- F_O in low-density a-InGaZnO4 (4.75 g/cm³), in place of an O atom that had two Ga neighbors at 1.86 and 1.89 Å and one In neighbor at 2.23 Å: DD-PBE0 (remark: a learned potential made the glass; not checked against measurements; one site in one model) O-vacancy filling reaction energy vs. ½F2 (q_empty = 0, q_filled = +1, EF at CBM, favorable below zero) -4.05 eV, O-vacancy filling reaction energy vs. ½F2 (q_empty = +2, q_filled = +1, EF at CBM, favorable below zero) -5.66 eV
- Ru (space group P63/mmc), free-standing 0.94 nm thick (10-10) film, 8 atomic layers, both faces Ru-terminated and cut 0.78 Å above the next layer, 300 K, current along [1-210]: r²SCAN (remark: not checked against measurements; magnetic here, unlike the bulk, perhaps spuriously; functionals differ widely on its moments) ballistic conductance per unit width 16.6 G₀/nm, Sharvin conductance per unit cross section GSh/A 1.37 ×10¹⁵ S/m², specific ballistic conductance (G/A) divided by its bulk value 0.942, conductivity ratio σ/σ_bulk assuming equal, constant relaxation times 0.712, relative contribution of the majority spin channel to the total ballistic conductance 53 %
- hydroxylated α-Al2O3(0001), with 15.3 bridging OH per nm², Al atom (bonded to 2 C and Cl, and to O of the surface) of intact adsorbed AlMe2Cl, coverage 0.73 per nm²: HSE06 ΔSCF on r2SCAN+rVV10 geometries (remark: not checked against measurements) Al 2p3/2 core-level shift with respect to Al bound to 2 C and Cl in gaseous dimethylaluminum chloride -2.96 eV
- thermal ALD of Mo on Mo(110) from Mo(PhEt)2, then HI, then H2, doses: 10 Pa for 2 s then 100 Pa for 10 s then 100 Pa for 10 s, with 5 s purges, PhEt: ethylbenzene: a mean-field microkinetic model on RPBE//rev-vdW-DF2 (worse than guessing on published processes) (remark: this model missed its lab check; the model has no sink for the precursor's carbon, so any that stays limits growth; no growth of Mo; that may be false, as this functional puts deposition too far uphill) net Mo deposition per ALD cycle at 100 °C 0.00 atoms/nm², net Mo deposition per ALD cycle at 200 °C 0.00 atoms/nm², net Mo deposition per ALD cycle at 300 °C 0.00 atoms/nm², net Mo deposition per ALD cycle at 400 °C 0.00 atoms/nm²
- c-indium(III) oxide, calcium-on-indium substitution (Ca_In), C2 site of the In sublattice, net charge -1, 1x10^20 defects per cm^3, ignoring scattering by free electrons and holes: r2SCAN + T-matrix and Boltzmann transport (remark: this method missed its lab check on dopants that give free carriers) mean phonon-defect scattering rate at 0.5 THz (mass perturbation only) 0.0065 ns⁻¹, mean phonon-defect scattering rate at 1 THz (mass perturbation only) 0.098 ns⁻¹, mean phonon-defect scattering rate at 1.5 THz (mass perturbation only) 0.48 ns⁻¹, mean phonon-defect scattering rate at 2 THz (mass perturbation only) 1.5 ns⁻¹, mean phonon-defect scattering rate at 3 THz (mass perturbation only) 7.4 ns⁻¹, mean phonon-defect scattering rate at 4 THz (mass perturbation only) 28 ns⁻¹
- Hf(OMe)4 adsorbed on α-cristobalite SiO2(101) with 4.9 single silanols per nm², undissociated, 0.61 molecules/nm²: HSE06-D3//r2SCAN+rVV10 (remark: the same calculation in r2SCAN+rVV10 missed its lab check; counts from the monomer, though the vapour can be largely dimers) binding energy to the surface (negative if bound) -1.49 eV
- cleavage of the Ga–As bond by H3PO4 in water for the Ga(OH)2(H2O)-AsH2 cluster model of GaAs, explicit solvation by 4 further H2O, 1 mol dm⁻³ etchant, mechanism in which the metal first coordinates the new ligand: PBE0-D3(BJ)/SMD//B3LYP-D4 (remark: this method missed its lab check; the change with temperature is unreliable; the metal has fewer neighbors than in many solids, so may react far more easily than its film; the metal may hold too few waters; ωB97M-V's barriers on metals are below measured ones) log10(k_Eyring/s⁻¹) per bond at 80 °C with 1 mol/L etchant 2.3, log10(k_Eyring/s⁻¹) per bond at 160 °C with 1 mol/L etchant 4.2
- Si dangling bond (backed by three Si) with added OH near the interface of HfO2 on Si(001), at a depth of 0.6 Å in Si, measured from interface 1 between its upper (001) face and HfO2: HSE (remark: one site in one model) net spin magnetic moment in charge state 0 0.00 μB
- gas-phase reaction MnCp(CO)2(NMe3) → MnCp(CO)(NMe3) + CO: a collision-limit estimate on r2SCAN-D4//PBE0-D3(BJ) (remark: not checked against measurements; a ground state's spin is unsure) upper limit of log10 k∞ (k∞ in s⁻¹) at 200 °C -2.0, upper limit of log10 k∞ (k∞ in s⁻¹) at 300 °C 1.8, upper limit of log10 k∞ (k∞ in s⁻¹) at 400 °C 4.4
- aqueous Si–O scission in a SiF3-OSi(OH)3 cluster used to model SiO2 (H2O as the attacking species, H2PO4⁻ as the assisting anion), associative pathway, 3 additional explicit waters, etchant concentration 1 mol/L: LC-ωPBE-D3(BJ)/SMD//B3LYP-D4 (remark: this method missed its lab check) G_rel of the reactant complex (RC) at 25 °C, with the infinitely separated reactants set to zero -2.7 kJ mol⁻¹, free-energy difference at 25 °C (first intermediate, an adduct, minus separated reactants) -12.3 kJ mol⁻¹, Gibbs energy ΔG of the 2nd intermediate (addition complex) relative to the infinitely separated reactants at 25 °C -28.2 kJ mol⁻¹, free energy of adduct intermediate IM3 with respect to the isolated reactants at 25 °C 14.1 kJ mol⁻¹, ΔG(TS4) vs. separated reactants (Si–O cleavage, 25 °C) 20.6 kJ mol⁻¹, product-complex free energy at 25 °C, referenced to the free reactants 0.1 kJ mol⁻¹
- BHCl2 adsorbed on the Ir(111) surface: r2SCAN+rVV10//rev-vdW-DF2 (remark: the same calculation in rev-vdW-DF2 missed its lab check; some starts fell apart, so it may be short-lived) ΔE_ads (negative for stable adsorption) -1.61 eV, E_form (ref. HCl(g), BH3(g), H2(g)) -3.39 eV
- dissociative electron attachment to gas-phase BF(OH)2 yielding B(OH)2⁻ + F: PBE0-D3(BJ)//ωB97X-D3(BJ) (remark: not checked against measurements) thermochemical threshold Eth(0 K) 6.70 eV
- single hydrogen atom at an oxygen vacancy site in amorphous In-Ga-Zn oxide, cation ratio In:Ga:Zn = 4:1:1, in the +1 charge state, where hydrogen bonds to zinc at 1.91 Å and indium at 2.10 and 2.10 Å and sits 2.58 Å from the nearest oxygen: r²SCAN (remark: a learned potential made the glass; this method's wavenumbers just missed their lab check) largest harmonic wavenumber of the hydrogen vibrations 1053 cm⁻¹, net charge on H by Bader partitioning -0.50 e
- gas-phase reaction Be(NEt2)2 → Be(NHEt)(NEt2) + C2H4: CCSD(T)//PBE0-D3(BJ) (remark: not checked against measurements) molar enthalpy of reaction, Δ_rH_m, at 298 K 73.5 kJ mol⁻¹
- layered hexagonal (held flat) Ga0.75Sc0.25N with B on 2.08% of the cation sites, stress-free, one quasi-random Ga35Sc12BN48 cell: r2SCAN+rVV10 (remark: not checked against measurements) total energy relative to the wurtzite structure 261.4 meV per formula unit
- isolated neutral P–Br atom pair, lowest state identified, atoms colliding head-on, vs. initial relative kinetic energy: scalar-relativistic PBE0 (remark: not checked against measurements) classical turning point at 1 eV 1.690 angstrom, classical turning point at 3 eV 1.622 angstrom, classical turning point at 10 eV 1.475 angstrom, classical turning point at 30 eV 1.275 angstrom, classical turning point at 100 eV 0.999 angstrom, classical turning point at 300 eV 0.735 angstrom
- wurtzite GaN with Mg on 6.25% of the cation sites and compensating vacancies on 2.08% of the N sites, stress-free, Ga45Mg3N47 SQS supercell, one configuration: r²SCAN (remark: not checked against measurements) ε⊥^S (static, E ⊥ c) 9.63, εzz (static, z ∥ c) at constant strain 10.82
- tetragonal MoSi2(110)/TiN(111) CSL heterointerface (N-terminated TiN) with interstitial O, interfacial solute density of one atom per 0.71 nm², 4:9 surface cells in coincidence at 0.1°, TiN side strained by 0.9% and 0.6%: RPBE (remark: the same calculation in r2SCAN missed its lab check; an idealized interface, with no sites tried inside the TiN; the fracture surfaces are metastable) ΔW_sep per solute atom (Rice-Wang), solute on the TiN fracture surface, negative for embrittlement 1.03 eV
- Al substituting for Ni at the metastable form of the coincidence interface of NiAl(110) with N-terminated wurtzite AlN(000-1), Γ = 1/0.93 nm⁻² (antisite atoms), 8:11 surface-cell registry, azimuthal rotation 12.4°, AlN strained 3.7% and -2.7%: GGA-PBEsol (remark: not checked against measurements; an idealized interface, with no sites tried inside the AlN; the clean interface may be only metastable) E_seg,min (from a substitutional site in bulk NiAl, negative if bound) -2.60 eV
- W⁻ + C6H6 channel in DEA to W(C6H6) in the gas phase: ωB97M-V//ωB97X-D3(BJ) (remark: not checked against measurements; a ground state's spin is unsure) thermochemical threshold Eth(0 K) 0.89 eV
- the gas-phase oxidative addition Cu(acac) + H2 → CuH2(acac), acac: acetylacetonate: PBE0-D3(BJ)//ωB97X-D3(BJ) (remark: the same calculation in ωB97M-V missed its lab check on transition metals' reaction enthalpies; a species has a lower, rearranged form; a species is a high-lying triplet, not what would really form) H(products) − H(reactants) at 298 K 223.1 kJ mol⁻¹
- aqueous Si-H hydrolysis of the SiGe model cluster Si(GeH3)2F-H by H2O, associative mechanism, in pure water, 3 extra water molecules treated explicitly: ωB97M-V/SMD//B3LYP-D4 (remark: this method missed its lab check) ΔEel(separated reactants → reactant complex) -28.6 kJ mol⁻¹, electronic energy of TS1 (Si–O bond formation and 2 H transfers) relative to the separated reactants 19.8 kJ mol⁻¹, electronic energy of the adduct intermediate relative to the separated reactants 17.8 kJ mol⁻¹, relative electronic energy of TS2 (Si–H scission with H transfer, separated reactants = 0) 42.6 kJ mol⁻¹, electronic energy of the post-reactive complex measured from the reactants at infinite separation -81.9 kJ mol⁻¹
- an interstitial O2 molecule in amorphous In-Zn oxide (In:Zn = 2:1), at a site beside a void where it rests at charge 0 as a triplet O2 molecule, with O bonded to no metal, and O bonded to In at 2.56 Å, Fermi level at the conduction band minimum, against O2 gas: r²SCAN (remark: a learned potential made the glass; not checked against measurements, and a related check on crystals missed; without dispersion; one site in one model) formation energy at charge 0 0.90 eV, formation energy at charge -2 0.68 eV
- Rh(MeCp)(chd) adsorbed on Rh(111), chd: 1,3-cyclohexadiene: detailed balance with unit sticking on optB88-vdW//rev-vdW-DF2 (remark: the same calculation in rev-vdW-DF2 missed its lab check on binding energies) common logarithm of the desorption rate coefficient k_des in s⁻¹ at 200 °C 2.8, common logarithm of the desorption rate coefficient k_des in s⁻¹ at 300 °C 5.3, common logarithm of the desorption rate coefficient k_des in s⁻¹ at 400 °C 7.0